| formula | space group | theory | mixing enthalpy with respect to Cm SnSi8C and Cm SnGe8C [meV per atom] |
|---|---|---|---|
| SnSi4Ge4C | Cm, monoclinic | HSE06 | -14.92 |